Simulation summary

[r²SCAN+rVV10] CdHg2Zn2Se5 [Cm], Ga substituting for Zn (site 1 of 2), 1 in 6: computed occupied-unoccupied gap = 0.000 eV
[r²SCAN+rVV10] MnZn₂O₃ [Cc], neutral Zn vacancy defect (site 2 of 2), supercell of 36 atoms: computed occupied-unoccupied gap = 0.184 eV